clean Ag(111), ordered monolayer of the carboxylic acid C7H6O2 (R-COOH → RCOO* + ½ H2, R = phenyl) by r2SCAN+rVV10 on rev-vdW-DF2 geometries (remark: not checked against measurements; a small difference, which magnifies errors) → incremental reaction energy per added molecule (3.47 → 3.97 nm⁻², negative if exothermic) -1.4 eV, incremental reaction energy per added molecule (3.97 → 4.63 nm⁻², negative if exothermic) -1.6 eV
rutile SnO₂, nitrogen–nitrogen defect pair (N_O–N_O), charge 0, spin 1, about C2h symmetry, nucleus: Sn with 5 O at 2.03 to 2.08 Å and 1 N at 2.10 Å, 2.1 Å from the atom with the most spin, mean of 2 alike by DD-PBE0 on HSE06 geometries → ∫(ρ↑ − ρ↓) dV over the atom's Voronoi cell -0.005 electrons
ferroelectric LiTaO₃ in R3c, No. 161, palladium incorporated on the lithium sublattice (Pd_Li) by DFT (r2SCAN) → Bader charge on Pd for defect charge state q = +3 1.50 e, Bader charge on Pd for defect charge state q = +2 1.27 e, Bader charge on Pd for defect charge state q = +1 1.05 e, Bader charge on Pd for defect charge state q = 0 0.65 e, Bader charge on Pd for defect charge state q = -1 0.24 e
the aqueous equilibrium [Ga(C2H3O2)2(H2O)4]⁺ + C2H3O2⁻ ⇌ [Ga(C2H3O2)3(H2O)3] + H2O, ligand, in any protonation state: acetate by ωB97M-V/SMD//B3LYP-D4 with no outer waters (remark: this method missed its lab check; the method's mean absolute error on like measurements is 9.3 log units) → log₁₀ K_bind (25 °C) 9.5, standard Gibbs energy of reaction (ΔrG°) at 25 °C -54.0 kJ/mol
Ge, substitutional cobalt dopant (Co_Ge), zero net charge, N↑ − N↓ = 1 by HSE06 (partly with r2SCAN force constants) + T-matrix (remark: not checked against measurements; leaves out scattering by the defect's spin or reorientation; from a small supercell, whose images affect the defect strongly) → first (lowest) phonon-scattering resonance frequency, from phase shifts, whether sharp or broad 1.8 THz
clean Pd(111), C atom (in C2H6Al; bonded to 3 H and Al, and to Pd of the surface) of the adsorbed product of the step AlMe3 → AlMe2* + Me*, adsorbed at an areal density of 0.95/nm² by r2SCAN on r2SCAN+rVV10 geometries (remark: the product may have lower forms) → ground-state Bader charge of C -0.38 e, Bader charge on core-ionised C, counting the hole's positive charge -1.22 e, increase in the adsorbate's Bader electron population with the core hole (an overestimate of the charge transfer) 0.73
F_O defect in a-Ga-Zn-O (Ga/Zn = 1/2), O site, originally CN = 3 with r(O–Ga) = 1.86, 1.88 Å and r(O–Zn) = 1.96 Å by DD-PBE0 (remark: a learned potential made the glass; not checked against measurements; one site in one model) → reaction energy for filling the oxygen vacancy with ½F₂ (charge state 0 → +1, Fermi level at the CBM, negative if favorable) -3.81 eV, reaction energy for filling the oxygen vacancy with ½F₂ (charge state +2 → +1, Fermi level at the CBM, negative if favorable) -5.92 eV
amorphous In-Ga-Zn-O (In:Ga:Zn = 3:2:1), O atom (of a hydroxyl; neighbours In at 2.20 Å (which has 6 O), In at 2.21 Å (5 O); H at 1.002 Å; 1.0 Å from the defect) at interstitial H (charge +1; as a hydroxyl; nearest metals In at 2.4 Å, In at 2.6 Å, Ga at 3.0 Å, In at 3.1 Å and In at 3.3 Å), 1 eV line broadening, absolute energy scale set by the measured peak of ZnO by r2SCAN with a full core hole (remark: such values missed their lab check; a learned potential made the glass) → O K-edge onset energy (σ = 0.25 Mb) 532.47 eV, spectral centroid Ec of the oxygen K-edge absorption in the range 528 to 548 eV 539.26 eV, photon energy of the 1st of 3 absorption maxima at the oxygen K edge 533.8 eV, O K-edge absorption peak energy (2nd of 3 peaks) 537.3 eV, energy of the 3rd of 3 peaks in the O K-edge XAS spectrum 539.5 eV
titanium-doped Si₃Ge (P-4m2) containing 7.5×10²⁰ cm⁻³ of substitutional Ti_Ge (6.25% of that sublattice), chemically ordered alloy, periodic neutral impurities, r2SCAN lattice of the undoped host, spin-orbit coupling neglected by TASK on r2SCAN geometries (remark: not checked against measurements) → mean height above the valence-band top of the Ti d level resonant with the conduction band 1.51 eV, E_bottom(Ti d level in CB) − EV 0.80 eV, Ti d-level top in the CB (relative to VBM) 2.64 eV, Ti d-level filling in the conduction band 0.0 %, dopant (Ti) contribution to the Ti d level within the conduction band (CB) 55 %
β-Ga₂O₃, magnesium–chlorine defect pair (Mg_Ga–Cl_O), charge +1, spin 1/2, on the O site with 3 Ga at a mean 1.91 Å and the Ga site with 6 O at a mean 2.00 Å, about C1 symmetry, nucleus: O with 3 Ga at 1.84 to 1.95 Å, 3.08 Å from the atom with the most spin by r2SCAN on HSE06 geometries (remark: in a test radical the isotropic part was over 25% off the all-electron value) → isotropic ¹⁷O hyperfine constant A_iso -5.80 MHz, ¹⁷O dipolar hyperfine coupling T (A∥ = a_iso + 2T) -6.39 MHz
reaction Ta((CH3)3CN)(N(CH3)2)(NH2)* → Ta((CH3)3CN)(HN(CH3)2)(NH)* on N-terminated ε-TaN(10-11) by rev-vdW-DF2 (remark: this method puts whole depositions too far uphill) → reaction energy relative to isolated adsorbed species, without coadsorbate interactions 0.09 eV
SiH₂I₂* → SiH₂I* + I* step on Si-terminated CoSi₂(111) at a 1,4-diisopropyl-1,4-diazabutadiene (iPr-dad) precoverage of 0.7 nm⁻², 1.49 nm² cell, iPr-dad: 1,4-diisopropyl-1,4-diazabutadiene by optB88-vdW//rev-vdW-DF2 (remark: not checked against measurements) → reaction energy relative to isolated adsorbed species, without coadsorbate interactions -1.29 eV
bixbyite In₂O₃ in Ia3̄, No. 206, arsenic incorporated on the oxygen sublattice (As_O), N↑ − N↓ equivalent to 0 μB at q = +5 and 1 μB at q = +4, higher-lying local minimum at q = +5 by DD-r2SCAN (remark: it has rearranged away from the named sites; one charge is never the lowest (negative U); an unsure charge correction) → transition level (4+/5+) above Ev 2.01 eV, transition level (4+/5+) below Ec 1.51 eV
loss of H⁺ from [Y(C₃H₂O₄)(H₂O)₅]⁺ to give [Y(C₃H₂O₄)(OH)(H₂O)₄] in water, ligand, in any protonation state: malonate by LC-ωPBE-D3(BJ)/SMD//B3LYP-D4 with no outer waters and a literature proton hydration energy (remark: the same calculation in ωB97M-V/SMD missed its lab check; the method's mean absolute error on like measurements is 4.1 log units) → pKa (25 °C) 11.6
amorphous In-Ga-Zn-O (In:Ga:Zn = 2:1:3), Zn atom (bonded to 4 O; 3.40 Å from the defect) at an O vacancy holding one H (charge -1; as H on metal; the missing O was bonded to 3 In; nearest metals In at 2.1 Å, In at 2.6 Å, In at 2.6 Å, Ga at 2.6 Å and Ga at 3.1 Å) by HSE06 on r2SCAN geometries (remark: such values missed their lab check; a learned potential made the glass; the structure isn't a minimum in HSE06; it may ionize in a larger cell; metals trap two of the electrons, and in HSE06 such forms are almost never as stable as charge +1) → C_Q(⁶⁷Zn) -27.4 MHz
gaseous ZrCpMe3, name: (cyclopentadienyl)trimethylzirconium by G0W0@ωB97X-D3(BJ)//ωB97X-D3(BJ) (remark: not checked against measurements) → EB of occupied level 1 (numbered from the HOMO, degenerate levels grouped) 9.0 eV, EB of occupied level 2 (numbered from the HOMO, degenerate levels grouped) 9.4 eV, EB of occupied level 3 (numbered from the HOMO, degenerate levels grouped) 9.5 eV, EB of occupied level 4 (numbered from the HOMO, degenerate levels grouped) 13.2 eV, EB of occupied level 5 (numbered from the HOMO, degenerate levels grouped) 13.4 eV, EB of occupied level 6 (numbered from the HOMO, degenerate levels grouped) 13.5 eV
α-cristobalite SiO₂(101) slab with 4.9 single Si–OH groups per square nanometer of surface, reaction O-AlMeCl* + N2H4 → O-AlCl(NHNH2)* + CH4 (co-reactant's ligand exchange; following O-H* + AlMe2Cl → O-AlMeCl* + CH4; the grafted Al is bonded to one O and one OH of the surface), A_cell = 1.63 nm² by HSE06-D3(BJ)//r2SCAN+rVV10 (remark: not checked against measurements) → final-state energy with the by-product desorbed, referenced to the isolated reactants -0.75 eV, E_rxn at the preferred site among those considered (non-interacting reactants to non-interacting products) -1.17 eV, reaction energy from isolated reactants to adsorbed products (before desorption) -0.94 eV, desorption energy of the gas-phase product 0.19 eV
HfO₂ (polar orthorhombic, Pca2_1) co-doped with Al on 6.25% and Gd on 6.25% of cation sites, with charge-compensating vacancies on 3.12% of the O sublattice, zero stress, one Hf₂₈Al₂Gd₂O₆₂ SQS supercell, coherent switching, oxygen moving across the cation planes, Pbcm pathway by DFT (PBEsol) (remark: not checked against measurements; the polar phase is strongly distorted) → switching barrier Eb 158.2 meV per formula unit, energy difference between the reversed and initial states at fixed dopant positions 22.8 meV per formula unit, c-axis spontaneous polarization, half the polarization change on switching 84.2 μC cm⁻²
ordered Mg₀.₂₅Zn₀.₇₅Se in P4̄3m, No. 215, interstitial iron (Feᵢ), atomically ordered alloy by DD-RSH-CAM (remark: a lower state may be missing; a further charge may be stable; this method missed its lab check) → most positive stable charge state 2 e, lowest charge state that is stable 0.00 e
an O vacancy near the interface of amorphous HfO2 on amorphous Al2O3, 5.0 Å into the amorphous Al2O3 from interface 1 by hybrid DFT (HSE06) (remark: one site in one model; a metastable level; includes a wider rearrangement of the stack; a lower state of another sort isn't counted; an unsure charge correction; a lower structure may be missing; this method missed its lab check) → trap energy ET − EV for the +2/+1 transition, with respect to the a-HfO₂ valence band 3.84 eV
non-crystalline GeS₂, one Ne atom, at the transition state in the bottleneck of one simulation cell, centered 2.69 Å from the nearest atom of the unperturbed glass, shortest contact Ne···S 2.78 Å by r2SCAN+rVV10 (remark: a learned potential made the glass; the top is approximate, as no saddle converged) → harmonic wavenumber ν̃ of the highest-frequency guest mode in a rigid glass matrix 180 1/cm, 2nd highest harmonic frequency of the guest (host atoms fixed) 130 1/cm
gaseous YI2, name: yttrium diiodide by G0W0@ωB97X-D3(BJ)//ωB97X-D3(BJ) (remark: not checked against measurements) → EB of occupied level 1 (numbered from the HOMO, degenerate levels grouped) 6.7 eV, EB of occupied level 2 (numbered from the HOMO, degenerate levels grouped) 9.9 eV, EB of occupied level 3 (numbered from the HOMO, degenerate levels grouped) 10.0 eV, EB of occupied level 4 (numbered from the HOMO, degenerate levels grouped) 10.3 eV, EB of occupied level 5 (numbered from the HOMO, degenerate levels grouped) 11.1 eV, EB of occupied level 6 (numbered from the HOMO, degenerate levels grouped) 20.4 eV
H₂ on GaN(0001), top Ga atoms three-quarters NH₂-terminated and one-quarter NH₃-terminated, 0.95 intact molecules per nm² by HSE06-D3//r2SCAN+rVV10 (remark: not checked against measurements; the slab has an unscreened polarization field) → adsorption energy, defined as E(adsorbate/surface) − E(surface) − E(free adsorbate) -0.07 eV
the gas-phase oxidative addition Ir(Me-amd)(CO)2 + N2H4 → Ir(Me-amd)(NH2)2(CO)2, Me-amd: N,N'-dimethylacetamidinate by PW6B95-D3(BJ)//ωB97X-D3(BJ) (remark: the same calculation in ωB97M-V missed its lab check on activation energies; spin-contaminated) → activation enthalpy at 298 K relative to the separated reactants on the singlet surface 195.0 kJ/mol
Ta2Si in I4/mcm, free-standing 0.63 nm diameter [100] nanowire, 12 atoms per repeat, as Ta8Si4 by RPBE on rescaled r2SCAN geometries → highest atom-resolved magnetic moment 0.14 μ_B, minimum atomic magnetic moment m_min (negative when opposite to the largest moment) -0.01 μ_B, sum of local magnetic moments per 12-atom cell 0.47 μ_B
solid Bi(C7H14NS2)3 (C7H14NS2 has SMILES CCCCN(CC)C(=S)[S-]), molecular crystal, SG P1̄, 2 f.u./primitive cell by r2SCAN-D4//rev-vdW-DF2 (remark: the same calculation in rev-vdW-DF2 missed its lab check on differences between like compounds) → enthalpy of sublimation at 298 K 229.0 kJ/mol
dissociation of adsorbed SiH₃Cl into SiH₃* and Cl* on Si-terminated MoSi₂(112) (tetragonal phase) bearing 9.7 CO per nm², slab cell with a surface area of 1.24 nm² by RPBE//rev-vdW-DF2 (remark: the layer has a lower arrangement that the search missed; the surface itself rearranges; counts from the reactant's rearranged layer; the top may be too high, as its layer is in a higher form than the reactant's; may include a further rebuilding of the surface; only an estimate, as no saddle converged; it binds differently on the clean surface) → ΔETS relative to the clean surface (gas-phase reference for both) 2.58 eV
amorphous In-Ga-Zn oxide (In:Ga:Zn = 1:3:6), Zn atom (bonded to 4 O; 3.31 Å from the defect) at interstitial H (charge -1; as H on metal; nearest metals Zn at 1.6 Å, Zn at 1.8 Å, Ga at 2.5 Å, Zn at 3.1 Å and Zn at 3.3 Å) by LAK on r2SCAN geometries (remark: such values missed their lab check; a learned potential made the glass; usually not the lowest form at this charge) → C_Q(⁶⁷Zn) 18.8 MHz
solid Fe(C7H9O2)3 (C7H9O2 has SMILES CC(=O)C1=C([O-])CCC1), molecular crystal, space group P21/c, Z = 4 in the primitive cell, hypothetical structure based on the Al analogue by r2SCAN+rVV10//rev-vdW-DF2 (remark: the same calculation in rev-vdW-DF2 missed its lab check on differences between like compounds) → ΔE_sub (static, no vibrations) 199.7 kJ/mol, sublimation enthalpy at 298 K, estimated as the static lattice energy magnitude minus 2RT 194.7 kJ/mol
zinc-blende SiGe in F-43m, B on Si's site next to interstitial F, an ordered alloy, charge -1, spin 1/2, about C3v symmetry, nucleus: Si with 4 Ge at 2.36 to 2.40 Å, 2.36 Å from the atom with the most spin, mean of 3 alike by DD-PBE0 on HSE06 geometries (remark: this charge is never the stable one; probably depends on the cell's size) → ∫(ρ↑ − ρ↓) dV over the atom's Voronoi cell 0.040 electrons
O-site N near the a-Al₂O₃/a-InGa₃Zn₂O₈ interface, d = 5.2 Å from interface 1 into a-Al₂O₃, local coordination 4 × Al by HISS (remark: one site in one model; includes a wider rearrangement of the stack; not converged with the cell's size; the same calculation in HSE06 missed its lab check) → effective electron correlation energy, U_eff, of the defect in charge state +4 -1.24 eV, effective electron correlation energy, U_eff, of the defect in charge state +3 1.13 eV, effective electron correlation energy, U_eff, of the defect in charge state +2 -0.21 eV, effective electron correlation energy, U_eff, of the defect in charge state +1 -0.01 eV
Cu₂O in Pn3̄m, No. 224, nitrogen–chlorine defect pair (N_O–Cl_O), charge 0, Cs symmetry, local vibrational mode: the 2nd highest of 2 found about its light atoms by DFT (r2SCAN) (remark: its lab check passed, but had no case like this; the structure may be metastable in r2SCAN; may lie within the host's longitudinal optical band) → harmonic vibrational frequency 662 1/cm